Simulation summary

Mn4S3Se (Cm) / PBEsol (remark: not the ground state) / computed bandgap: 0.0 eV
tetragonal PdAuIn2 (P4/mmm), P = 10 GPa / r²SCAN (remark: without LO-TO splitting) / highest Γ-point phonon frequency: 174 cm^-1